Computed values

At the DFT (r2SCAN) level, Mg₂W₃O₈ (Cm, monoclinic) shows a ρ_calc of 8.34 g/cm³, an energy above the lowest-energy combination of other phases of 96 meV atom⁻¹ and a cohesive energy per atom of 6.20 eV/atom.
According to DFT (r2SCAN), the (301) surface of CaSiN2 (I-42d) has a γ_surf of 1.9 J m-2.
At the hybrid DFT (HSE06) level, orthorhombic ZnSiN₂ (Pna2₁, orthorhombic) shows a calculated E_gap of 4.8 eV.
At the linear response in r2SCAN level, LiPd3H4 (Pbam) shows a λep of 0.94.
According to derived from AMSET without the carriers' screening of phonons (r2SCAN's bands fitted to HSE06's, with spin-orbit coupling), and from the phonons' Boltzmann equation (r2SCAN+rVV10), Au₃NbTe₄ (Fmm2, orthorhombic) has an n-type zT_max at 900 K with κ_lat extrapolated from 300 K of 3.70.
According to DFT (r2SCAN), CsCo₂As₂ (I4/mmm, tetragonal) has a shear modulus of 37 GPa and a modulus of elasticity of 91 GPa.
At the DFT (r2SCAN) level, (NH₄)₃CsGe₄Br₁₂ (R3, rhombohedral) shows an electronic contribution to the dielectric constant from r2SCAN of 4.48.
At the hybrid DFT (HSE06) level, InSbS₃ (Pnma, orthorhombic) (carriers: electrons) shows a min[E_CB2(k) − E_CB1(k)] for k near the CBM (HSE06, up to 5 eV) of 0.19 eV.
At the Boltzmann equation in r2SCAN level, CsZr₄O₄(AsO₄)₃ (P4̄2m, tetragonal) (temperature: 300) shows an average lattice thermal conductivity at 300 K (r2SCAN) of 1.52 W/(m K), a lowest directional κL at 300 K (r2SCAN, phonon BTE) of 1.50 W/(m K), a r2SCAN Boltzmann-transport lattice thermal conductivity anisotropy (highest/lowest direction) at 300 K of 1.03, a mean fractional phonon linewidth at T = 300 K from r²SCAN Boltzmann transport calculations of 2.06 % and a ratio of coherence conductivity κc to total lattice thermal conductivity κL at 300 K (BTE with the r2SCAN functional) of 11.20 %.
According to DFT (r2SCAN), Be₂Ga₂SnO₇ (Cmc2₁, orthorhombic) has a calculated E_gap of 3.0 eV.
According to r2SCANh, YWN₃ (Pna2₁, orthorhombic) has an atomic volume of 12 Å³ per atom.
According to a calculation of effective masses (r2SCAN on HSE06's structure, without spin-orbit coupling), Zn₃Se₂Cl₂ (P4̄m2, tetragonal) has a splitting between the spin-up and spin-down conduction band minima of 0.00 eV, an energy separation to the next conduction band at the CBM of 1.58 eV, a minimum VB1–VB2 splitting over states near the VBM of 0.00 eV, an effective hole mass mh* along the direction of smallest mass of 0.58 m₀, an absolute VBM offset between spin channels of 0.00 eV and an energy separation between the highest and second-highest valence bands at the VBM k-point of 0.00 eV.